With r2SCAN meta-GGA, we obtain for an O atom (neighbours Ga at 1.85 Å (which has 4 O), Ga at 1.93 Å (5 O), Ga at 1.93 Å (5 O); 3.09 Å from the defect) at an O vacancy (charge 0; the missing O was bonded to 3 Ga; nearest metals Ga at 1.6 Å, Ga at 1.7 Å, Ga at 2.3 Å, Ga at 2.9 Å and Ga at 3.1 Å) in amorphous In-Ga oxide (In:Ga = 1:2) (remark: not checked against measurements; a learned potential made the glass; with the core hole its sign may differ) an initial-state O 1s core-level binding energy shift relative to the O average in the defect-free film of 0.04 eV and an initial-state O 1s core-level binding energy shift relative to the same atom in the defect-free structure of 0.30 eV.

With r2SCAN meta-GGA, we obtain for an O atom (bonded to 2 In and 1 Zn; 3.20 Å from the defect) at an O vacancy (charge 0; the missing O was bonded to 1 In and 3 Zn; nearest metals Zn at 1.7 Å, In at 2.4 Å, Zn at 2.4 Å, Zn at 2.7 Å and Zn at 3.0 Å) in amorphous In-Zn oxide (In:Zn = 1:2) (remark: not checked against measurements; a learned potential made the glass; with the core hole its sign may differ) an initial-state O 1s core-level binding energy shift relative to the O average in the defect-free film of -0.21 eV and an initial-state O 1s core-level binding energy shift relative to the same atom in the defect-free structure of 0.07 eV.

Calculations on an O atom (bonded to 2 In and 1 Ga; 3.47 Å from the defect) at interstitial H (charge -1; as a hydroxyl; nearest metals In at 2.5 Å, In at 2.6 Å, Ga at 2.6 Å, In at 2.6 Å and In at 2.8 Å) in amorphous InGaZnO_x (In/Ga/Zn molar ratio 3/2/1) with r2SCAN meta-GGA (remark: not checked against measurements; a learned potential made the glass; it may ionize in a larger cell; metals trap two of the electrons, and in HSE06 such forms are almost never as stable as charge +1; without the cell's charged background, about 0.2 eV higher per unit of positive charge; with the core hole its sign may differ) yield an initial-state O 1s core-level binding energy shift relative to the O average in the defect-free film of 0.10 eV and an initial-state O 1s core-level binding energy shift relative to the same atom in the defect-free structure of 0.02 eV.

With r2SCAN meta-GGA, we obtain for an O atom (neighbours Ga at 1.85 Å (which has 4 O), Ga at 1.85 Å (4 O), Ga at 1.97 Å (5 O); 2.5 Å from the defect) at an O vacancy (charge 0; the missing O was bonded to 3 Ga; nearest metals Ga at 1.5 Å, Ga at 2.0 Å, Ga at 2.1 Å, In at 3.5 Å and Ga at 3.7 Å) in amorphous In-Ga mixed oxide with a molar In-to-Ga ratio of 1:5 (remark: not checked against measurements; a learned potential made the glass; with the core hole its sign may differ) an initial-state O 1s core-level binding energy shift relative to the O average in the defect-free film of 0.44 eV and an initial-state O 1s core-level binding energy shift relative to the same atom in the defect-free structure of 0.56 eV.

Calculations on an O atom (bonded to 4 In; 3.63 Å from the defect) at an O vacancy (charge 0; the missing O was bonded to 4 In; nearest metals In at 1.9 Å, In at 2.0 Å, In at 2.4 Å, In at 2.5 Å and In at 3.6 Å) in amorphous In2O3 with r2SCAN meta-GGA (remark: not checked against measurements; a learned potential made the glass; it may ionize in a larger cell; with the core hole its sign may differ) yield an initial-state O 1s core-level binding energy shift relative to the O average in the defect-free film of 0.11 eV and an initial-state O 1s core-level binding energy shift relative to the same atom in the defect-free structure of 0.08 eV.

Calculations on an O atom (bonded to 3 Ga; 2.84 Å from the defect) at an O vacancy holding one H (charge -1; as H on metal; the missing O was bonded to 1 In, 2 Ga and 1 Zn; nearest metals Ga at 1.7 Å, Zn at 2.1 Å, In at 2.3 Å, Ga at 2.6 Å and Ga at 3.4 Å) in amorphous In-Ga-Zn oxide (In:Ga:Zn = 1:4:1) with r2SCAN meta-GGA (remark: not checked against measurements; a learned potential made the glass; metals trap two of the electrons, and in HSE06 such forms are almost never as stable as charge +1; includes a lasting rearrangement of the glass; without the cell's charged background, about 0.2 eV higher per unit of positive charge; with the core hole its sign may differ) yield an initial-state O 1s core-level binding energy shift relative to the O average in the defect-free film of 0.32 eV and an initial-state O 1s core-level binding energy shift relative to the same atom in the defect-free structure of 0.24 eV.

Calculations on an O atom (bonded to 1 In, 1 Ga and 2 Zn; to 1 In and 3 Zn without the defect; 2.64 Å from the defect) at an O vacancy holding one H (charge -1; as H on metal; the missing O was bonded to 1 In, 1 Ga and 2 Zn; nearest metals Ga at 1.5 Å, Zn at 1.9 Å, In at 2.0 Å, Zn at 2.7 Å and Zn at 2.8 Å) in amorphous InGaZnO_x (In/Ga/Zn molar ratio 5/1/6) with r2SCAN meta-GGA (remark: not checked against measurements; a learned potential made the glass; it may ionize in a larger cell; metals trap two of the electrons, and in HSE06 such forms are almost never as stable as charge +1; without the cell's charged background, about 0.2 eV higher per unit of positive charge; with the core hole its sign may differ) yield an initial-state O 1s core-level binding energy shift relative to the O average in the defect-free film of -0.60 eV and an initial-state O 1s core-level binding energy shift relative to the same atom in the defect-free structure of -0.58 eV.

With r2SCAN meta-GGA, we obtain for an O atom (bonded to 2 Ga and 1 Zn; to 2 Ga and 2 Zn without the defect; 3.20 Å from the defect) at an O vacancy with one H 3.9 Å away (charge -1; as H on metal; the missing O was bonded to 1 Ga and 3 Zn; the metals nearest to the vacant site are Ga at 1.6 Å, Zn at 1.6 Å, Ga at 2.0 Å, Ga at 3.2 Å and Ga at 3.3 Å) in amorphous In-Ga-Zn oxide (In:Ga:Zn = 1:3:2) (remark: not checked against measurements; a learned potential made the glass; it may ionize in a larger cell; metals trap two of the electrons, and in HSE06 such forms are almost never as stable as charge +1; without the cell's charged background, about 0.2 eV higher per unit of positive charge; with the core hole its sign may differ) an initial-state O 1s core-level binding energy shift relative to the O average in the defect-free film of 0.10 eV and an initial-state O 1s core-level binding energy shift relative to the same atom in the defect-free structure of 0.05 eV.

Calculations on an O atom (bonded to 1 In and 2 Ga; 3.18 Å from the defect) at an O vacancy holding two H (charge 0; as two H on metals; the missing O was bonded to 1 In, 1 Ga and 1 Zn; nearest metals Zn at 1.8 Å, Ga at 2.1 Å, In at 2.6 Å, Ga at 3.1 Å and Ga at 3.2 Å) in amorphous In-Ga-Zn oxide (In:Ga:Zn = 1:2:1) with r2SCAN meta-GGA (remark: not checked against measurements; a learned potential made the glass; with the core hole its sign may differ) yield an initial-state O 1s core-level binding energy shift relative to the O average in the defect-free film of -0.12 eV and an initial-state O 1s core-level binding energy shift relative to the same atom in the defect-free structure of 0.04 eV.

Calculations on an O atom (bonded to 3 In and 1 Ga; 3.67 Å from the defect) at an O vacancy holding one H (charge +1; as H on metal; the missing O was bonded to 4 In; nearest metals In at 2.2 Å, In at 2.2 Å, In at 2.4 Å, In at 2.6 Å and In at 3.6 Å) in amorphous In-Ga mixed oxide with a molar In-to-Ga ratio of 2:1 with r2SCAN meta-GGA (remark: not checked against measurements; a learned potential made the glass; without the cell's charged background, about 0.2 eV higher per unit of positive charge; with the core hole its sign may differ) yield an initial-state O 1s core-level binding energy shift relative to the O average in the defect-free film of -0.20 eV and an initial-state O 1s core-level binding energy shift relative to the same atom in the defect-free structure of 0.09 eV.

Calculations on an O atom (neighbours In at 2.00 Å (which has 4 O), In at 2.12 Å (6 O), In at 2.16 Å (6 O); 2.0 Å from the defect) at an O vacancy (charge +2; the missing O was bonded to 3 In and 1 Zn; nearest metals In at 2.0 Å, Zn at 2.4 Å, In at 2.5 Å, In at 2.6 Å and Zn at 3.2 Å) in amorphous In-Zn mixed oxide with a molar In-to-Zn ratio of 2:1 with r2SCAN meta-GGA (remark: not checked against measurements; a learned potential made the glass; without the cell's charged background, about 0.2 eV higher per unit of positive charge; with the core hole its sign may differ) yield an initial-state O 1s core-level binding energy shift relative to the O average in the defect-free film of 0.11 eV and an initial-state O 1s core-level binding energy shift relative to the same atom in the defect-free structure of 0.46 eV.

Calculations on an O atom (bonded to 3 Zn; 2.78 Å from the defect) at interstitial H (charge +1; as a hydroxyl; nearest metals Zn at 2.4 Å, Zn at 2.4 Å, Zn at 2.4 Å, Ga at 2.6 Å and Zn at 2.8 Å) in amorphous Ga-Zn mixed oxide with a molar Ga-to-Zn ratio of 1:2 with r2SCAN meta-GGA (remark: not checked against measurements; a learned potential made the glass; includes a lasting rearrangement of the glass; without the cell's charged background, about 0.2 eV higher per unit of positive charge; with the core hole its sign may differ) yield an initial-state O 1s core-level binding energy shift relative to the O average in the defect-free film of -0.87 eV and an initial-state O 1s core-level binding energy shift relative to the same atom in the defect-free structure of 0.08 eV.

Calculations on an O atom (bonded to 2 Ga and 2 Zn; 3.80 Å from the defect) at an O vacancy (charge +2; the missing O was bonded to 2 Ga and 1 Zn; nearest metals Zn at 1.9 Å, Ga at 2.5 Å, Ga at 2.8 Å, Ga at 2.8 Å and Ga at 3.2 Å) in amorphous Ga-Zn oxide (Ga:Zn = 2:1) with r2SCAN meta-GGA (remark: not checked against measurements; a learned potential made the glass; without the cell's charged background, about 0.2 eV higher per unit of positive charge; with the core hole its sign may differ) yield an initial-state O 1s core-level binding energy shift relative to the O average in the defect-free film of 0.51 eV and an initial-state O 1s core-level binding energy shift relative to the same atom in the defect-free structure of 0.18 eV.

Calculations on an O atom (bonded to 3 In; 3.87 Å from the defect) at an O vacancy holding two H (charge +2; as one H on metal and a hydroxyl; the missing O was bonded to 2 In and 2 Zn; nearest metals Zn at 1.9 Å, In at 2.1 Å, Zn at 2.6 Å, In at 3.0 Å and In at 3.6 Å) in amorphous In-Zn mixed oxide with a molar In-to-Zn ratio of 1:1 with r2SCAN meta-GGA (remark: not checked against measurements; a learned potential made the glass; without the cell's charged background, about 0.2 eV higher per unit of positive charge; with the core hole its sign may differ) yield an initial-state O 1s core-level binding energy shift relative to the O average in the defect-free film of 0.18 eV and an initial-state O 1s core-level binding energy shift relative to the same atom in the defect-free structure of -0.02 eV.

Calculations on an O atom (bonded to 4 In; 2.47 Å from the defect) at an O vacancy holding one H (charge -1; as H on metal; the missing O was bonded to 3 In and 1 Ga; nearest metals Ga at 1.6 Å, In at 1.8 Å, In at 2.3 Å, In at 2.7 Å and In at 3.4 Å) in amorphous In-Ga-Zn oxide (In:Ga:Zn = 3:1:1) with r2SCAN meta-GGA (remark: not checked against measurements; a learned potential made the glass; metals trap two of the electrons, and in HSE06 such forms are almost never as stable as charge +1; without the cell's charged background, about 0.2 eV higher per unit of positive charge; with the core hole its sign may differ) yield an initial-state O 1s core-level binding energy shift relative to the O average in the defect-free film of -0.01 eV and an initial-state O 1s core-level binding energy shift relative to the same atom in the defect-free structure of -0.41 eV.

With r2SCAN meta-GGA, we obtain for an O atom (bonded to 2 In and 1 Zn; 3.71 Å from the defect) at an O vacancy (charge +2; the missing O was bonded to 2 In and 1 Zn; nearest metals Zn at 2.3 Å, In at 2.3 Å, In at 2.8 Å, In at 3.1 Å and In at 3.2 Å) in amorphous InGaZnO_x (In/Ga/Zn molar ratio 2/1/3) (remark: not checked against measurements; a learned potential made the glass; without the cell's charged background, about 0.2 eV higher per unit of positive charge; with the core hole its sign may differ) an initial-state O 1s core-level binding energy shift relative to the O average in the defect-free film of -0.59 eV and an initial-state O 1s core-level binding energy shift relative to the same atom in the defect-free structure of -0.08 eV.